According to r²SCAN, orthorhombic Ca2Ag5Al4 (space group Fmmm) has an Ag 4d orbital occupancy per atom of 9.8, an Ag 4d-band center vs. E_F (occupied states) of -5.51 eV, an Al 3p orbital occupancy per atom of 2.7 and an Al 3p-band center vs. E_F (occupied states) of -2.80 eV.
According to r²SCAN, monoclinic Sc2NiPdBi2 (space group Pm) has a distance between the nearest scandium and nickel atoms of 2.68 Å, a distance between the nearest nickel and bismuth atoms of 2.69 Å, a distance between the nearest scandium and palladium atoms of 2.74 Å and a distance between the nearest palladium and bismuth atoms of 2.77 Å.